First-principles data

CdI2-type SnSe₂, Mo-for-Sn substitution, 1 in 9 by OFR2 (remark: doubtful: it includes the strain energy of another functional's geometry) -> ΔE_sub 0.67 eV
ordered GeS₀.₅Te₀.₅, freestanding sheet by DFT (PBEsol) (remark: doubtful) -> CBM depth below vacuum 3.61 eV
intermetallic Ti₂ZnSn (I4/mmm) by DFT (PBEsol) (remark: without LO-TO splitting) -> highest optical phonon frequency at Γ 264 1/cm
ordered Zr₀.₅Ti₀.₅As (P-3m1) by DFT (PBEsol) -> formation energy from the elements -1.10 eV atom⁻¹
PdZrSb2, (100) film, about 8 Å thick (on the ordered crystal's own axes), with As for the outermost Sb by r2SCAN meta-GGA -> work function φ 4.55 eV
cadmium zinc oxide (CdZn₂O₃) (Cc), (010) surface, 5.0 Å film by BEEF-vdW -> calculated minimum direct band gap 1.041 eV
Ba2 N1 Sb1 Zn1 (P2₁/m) by WC -> average electron effective mass 0.62 m_0
YNi2Al2 (I4/mmm), (100) surface, 7.9 Å film by r2SCAN meta-GGA (remark: doubtful) -> density of electronic states g(E) within roughly 0.2 eV on either side of the Fermi level 0.629 states/eV per atom
As1 Cu1 S4 Sn1 (Imma), neutral Cu interstitial, 28-atom cell by DFT-LDA -> calculated energy of the lowest unoccupied state relative to the highest occupied state 0.000 eV
palladium copper gallium oxide (PdCuGaO₄) (Imma), neutral Ga vacancy, 28-atom cell by PBEsol+DMFT -> maximum PM-phase persistent d-shell moment 0.938 Bohr magnetons, largest instantaneous d-shell magnetic moment 1.123 Bohr magnetons
intermetallic LuCuAl (P-62m) by r2SCAN meta-GGA (remark: doubtful) -> density of electronic states g(E) within roughly 0.2 eV on either side of the Fermi level 0.412 states/eV per atom
titanium tantalum oxide (TiTaO₄) (P2/c), (001) surface, 7.5 Å film by r2SCAN meta-GGA -> magnetization M 0.17 μ_B/atom